crystal & symmetry & theory & result \\
\hline
ZnGa2STeSe2 & P1 & mBJ & electron effective mass 0.24 m₀ \\
HfFe₅ & F4̄3m & PET-OMat-S (machine-learned potential) & polycrystalline longitudinal elastic wave velocity vl 5.066 km s⁻¹; shear sound speed (polycrystalline) 2.650 km s⁻¹; θD from elastic constants 376.2 K \\